Simulation summary

According to DD-RSH-CAM, a missing O atom (VO) in C<sub>7</sub>H<sub>7</sub>NO<sub>6</sub>Sr (No. 2) (atomic position 2i: 0.35, 0.85, 0.47) has a (2+/0) CTL above the VBM of 3.32 eV and a (2+/0) CTL below the CBM of 3.40 eV.

According to HSE06, the P–B complex (PSi–BSi) in α-quartz O<sub>2</sub>Si (No. 154) has a (1+/0) CTL above the VBM of 0.74 eV and a (1+/0) CTL below the CBM of 7.04 eV.

According to HSE06, a Mg-on-Cu substitution (MgCu) in CuInO<sub>8</sub>W<sub>2</sub> (No. 15) (remark: further charges may be stable) has a (1+/0) CTL above the VBM of 1.61 eV and a (1+/0) CTL below the CBM of 0.07 eV.

According to r²SCAN with HSE06 band edges, a Ti-on-Ta substitution (TiTa) in KNaO<sub>5</sub>SmTa (No. 129) (remark: 4f levels left out) has a (0/1-) CTL above the VBM of 1.49 eV and a (0/1-) CTL below the CBM of 3.59 eV.